DFT results

* ferroelectric orthorhombic zirconia, Zr-site Pt (Pt_Zr): DD-RSH-CAM transition level above valence band (-1/-2) 3.47 eV, transition level below conduction band (-1/-2) 2.97 eV, transition level above valence band (-2/-4) 4.61 eV, transition level below conduction band (-2/-4) 1.83 eV
* AgInTeSe (Cc), vacant Ag site (Va_Ag): r2SCAN+rVV10 with HSE06 band edges transition level above valence band (0/-1) 0.04 eV, transition level below conduction band (0/-1) 0.88 eV
* spinel tin nitride (Fd3̄m), N-on-Sn antisite (N_Sn), 8a position with (x, y, z) = (0.12, 0.12, 0.12): DD-RSH-CAM (remark: further charges may be stable) transition level above valence band (+1/0) 1.66 eV, transition level below conduction band (+1/0) 0.00 eV
* Bi₂WO₄(TeO₃)₂ (C2/c), Te-site Sb (Sb_Te): DFT-HSE06 transition level above valence band (+1/-1) 1.39 eV, transition level below conduction band (+1/-1) 2.52 eV
* ordered BeSn₀.₅Si₀.₅As₂ (I4̄), As-site C (C_As): r2SCAN with HSE06 band edges transition level above valence band (0/-1) 0.03 eV, transition level below conduction band (0/-1) 1.28 eV
* Sr₂SnS₄ (Ama2), Sn-site Mn (Mn_Sn): DFT-HSE06 transition level above valence band (+1/0) 0.95 eV, transition level below conduction band (+1/0) 2.66 eV, transition level above valence band (0/-1) 1.37 eV, transition level below conduction band (0/-1) 2.23 eV, transition level above valence band (-1/-2) 1.73 eV, transition level below conduction band (-1/-2) 1.88 eV
* olivine-type Mg₂SnS₄, Mg-on-Sn antisite (Mg_Sn): DFT-HSE06 transition level above valence band (+2/0) 1.13 eV, transition level below conduction band (+2/0) 2.11 eV, transition level above valence band (0/-2) 1.28 eV, transition level below conduction band (0/-2) 1.97 eV
* hafnium germanate (I4₁/a), interstitial Ge (Geᵢ): DD-RSH-CAM transition level above valence band (0/-1) 5.18 eV, transition level below conduction band (0/-1) 2.45 eV, transition level above valence band (-1/-2) 5.35 eV, transition level below conduction band (-1/-2) 2.28 eV
* gallium nitride, N-site As adjacent to Ga-site Be (As_N–Be_Ga): DFT-HSE06 (remark: As_N–Be_Ga can rearrange into a lower defect) transition level above valence band (+2/+1) 0.30 eV, transition level below conduction band (+2/+1) 2.90 eV, transition level above valence band (+1/0) 0.75 eV, transition level below conduction band (+1/0) 2.45 eV, transition level above valence band (0/-1) 1.39 eV, transition level below conduction band (0/-1) 1.81 eV
* CuHg₂AlSe₄ (I4̄), Hg-site Li (Li_Hg), 2c site (0, 0.5, 0.25): r2SCAN+rVV10 with HSE06 band edges transition level above valence band (0/-1) 0.02 eV, transition level below conduction band (0/-1) 0.85 eV
* Tl₃Cu₃Ta₂S₈ (C2), vacant S site (Va_S), 4c site (0.17, 1.0, 0.93): r2SCAN+rVV10 with HSE06 band edges (remark: further charges may be stable) transition level above valence band (-1/-2) 2.44 eV, transition level below conduction band (-1/-2) 0.18 eV
* α-alumina, vacant Al site adjacent to interstitial H (Va_Al–Hᵢ): DFT-HSE06 transition level above valence band (0/-1) 1.36 eV, transition level below conduction band (0/-1) 6.74 eV, transition level above valence band (-1/-2) 1.76 eV, transition level below conduction band (-1/-2) 6.34 eV
* indium(III) selenide (Cc), In-site Zn (Zn_In), 4a position with (x, y, z) = (0.03, 0.26, 0.5): r2SCAN+rVV10 with HSE06 band edges (remark: further charges may be stable) transition level above valence band (0/-1) 0.23 eV, transition level below conduction band (0/-1) 1.26 eV
* tetragonal Be2SnGeAs4 (I-4, No. 82), tin-site dysprosium: DFT-HSE06 (remark: 4f levels left out) transition level above valence band (0/-1) 0.03 eV, transition level below conduction band (0/-1) 1.28 eV
* ordered Sr₀.₂₅Ca₀.₇₅HfO₃ (Pm), vacant Sr site (Va_Sr): DD-RSH-CAM (remark: further charges may be stable) transition level above valence band (-1/-2) 2.24 eV, transition level below conduction band (-1/-2) 5.27 eV
* 4H-silicon carbide (P6₃mc), C-site S adjacent to interstitial C (S_C–Cᵢ): DFT-r2SCAN (remark: S_C–C_i(+3) is lower with its parts further apart; the host may rearrange around S_C–C_i(+3); S_C–C_i(+2) is lower with its parts further apart) transition level above valence band (+3/+2) 0.22 eV
* Ba₈Al₁₀O₅(BO₃)₁₂ (P1̄), vacant O site (Va_O), atomic position 2i: 0.32, 0.29, 0.09: r2SCAN with HSE06 band edges transition level above valence band (+2/0) 3.00 eV, transition level below conduction band (+2/0) 3.24 eV, transition level above valence band (0/-1) 6.06 eV, transition level below conduction band (0/-1) 0.19 eV
* bixbyite scandium oxide, vacant O site adjacent to interstitial H (Va_O–Hᵢ): DFT-r2SCAN (remark: at or just beyond a band edge in HSE06) transition level above valence band (-1/-2) 4.88 eV
* lanthanum sulfide (Pnma), S-site P (P_S), 4c site (0.15, 0.25, 0.78): DD-RSH-CAM transition level above valence band (+3/+1) 0.75 eV, transition level below conduction band (+3/+1) 1.16 eV
* BaWTeO₅F₂ (P2₁/c), F-site S (S_F), atomic position 4e: 0.0, 0.67, 0.97: r2SCAN with HSE06 band edges (remark: further charges may be stable) transition level above valence band (+3/+1) 1.34 eV, transition level below conduction band (+3/+1) 3.20 eV, transition level above valence band (+1/-1) 2.29 eV, transition level below conduction band (+1/-1) 2.24 eV
* chalcopyrite ZnSnN2 (I-42d), N vacancy: DFT-HSE06 transition level above valence band (+1/0) 1.17 eV, transition level below conduction band (+1/0) 0.00 eV
* Ge7Si9 (Pm), Al on Ge's site, site 1a at 0.63 0 0.63: DFT-HSE06 transition level above valence band (0/-1) 0.02 eV, transition level below conduction band (0/-1) 0.97 eV
* MgSn(BO₃)₂ (R3̄), vacant O site (Va_O): DFT-HSE06 (remark: further charges may be stable) transition level above valence band (+2/0) 2.85 eV, transition level below conduction band (+2/0) 2.99 eV
* Ga2TeSe4 (I4/m), As on Se's site: r2SCAN+rVV10 with HSE06 band edges transition level above valence band (0/-1) 0.47 eV, transition level below conduction band (0/-1) 1.73 eV